| Formula | Space group | Case | Theory | Result |
|---|---|---|---|---|
| (001) TaNiP surface | Pnma | top layer Ni, then P | r²SCAN | displacement of surface nickel atoms away from the middle of the slab -0.15 Å |
| (010) NaAg3O2 surface | Ibam | top layer a half layer of Ag, then O | r²SCAN | displacement of surface silver atoms away from the middle of the slab -0.90 Å |
| Ag6SiO4(SO4) | I41/amd | (112) surface, ending in Ag over AgO | r²SCAN | displacement of surface silver atoms away from the middle of the slab -0.47 Å |
| (211) BC8 Si surface | - | top layer Si, then Si, Si and 2 Si | r²SCAN | displacement of surface silicon atoms away from the middle of the slab -0.74 Å |
| (100) Sb2S3 surface | C2/m | top layer S, then Sb and 2 S | r²SCAN+rVV10 | displacement of surface sulfur atoms away from the middle of the slab -0.23 Å |
| (101) PdPb2 surface | I4/mcm | top layer Pb, then Pd | r²SCAN | displacement of surface lead atoms away from the middle of the slab -0.12 Å |
| (100) C16H12CoN6S2 surface | C2/c | top layer a half layer of H, then H, C, C, H, C, C, a half layer of H and C | r²SCAN+rVV10 | displacement of surface hydrogen atoms away from the middle of the slab -0.06 Å |
| Sr2GeF8 | C2/m | (010) surface, ending in 2 F over Sr2GeF4 | r²SCAN | displacement of surface fluorine atoms away from the middle of the slab -0.10 Å |
| (100) AgAlO2 surface | Pna21 | top layer O, then AgAl | r²SCAN | displacement of surface oxygen atoms away from the middle of the slab -0.03 Å |
| PbTi2O5 | Pmmn | (001) surface, ending in Pb over 2 O and 2 Ti | r²SCAN | displacement of surface lead atoms away from the middle of the slab -0.15 Å |
| (001) orthorhombic BaF2 surface | - | top layer F, then Ba | r²SCAN | displacement of surface fluorine atoms away from the middle of the slab -0.17 Å |
| (110) PdAu4In2 surface | Cmmm | top layer a half layer of Au, then AuIn | r²SCAN | displacement of surface gold atoms away from the middle of the slab -0.39 Å |
| (111) C15 ScFe2 surface | - | top layer a half layer of Fe, then Sc | r²SCAN | displacement of surface iron atoms away from the middle of the slab -0.13 Å |
| (01-12) K2SrNb6Cl18 surface | R-3 | top layer Cl, then K, 2 Cl and Nb | r²SCAN | displacement of surface chlorine atoms away from the middle of the slab -0.06 Å |
| (0001) Rb2ZrF6 surface | P-3m1 | top layer Rb, then 3 F | r²SCAN | displacement of surface rubidium atoms away from the middle of the slab -0.19 Å |
| Sr3MoO6 | P21/c | (10-1) surface, ending in O over O, O and Sr | r²SCAN | displacement of surface oxygen atoms away from the middle of the slab -0.32 Å |